DFT results

r²SCAN+rVV10 run on acetylacetone (enol) adsorbed on fluorinated wurtzite ZnO(10-10), with 11.9 F per nm², coverage 0.75 per nm², reacted: split into C5H7O2 (on Zn) and H (on O), 1 O-H bond opened (remark: not checked against measurements; the surface is metastable, as it has a lower form; other products may be lower) finished: E_ads for reactive adsorption from the gas phase (negative if exothermic) = -1.50 eV